Compound  Space group  Functional  Modulus of rigidity [GPa]  Elastic modulus [GPa]
CuNpO4  P21/c, monoclinic  r²SCAN  47  125
LiPaCu2P2  P-3m1, trigonal  r²SCAN  62  147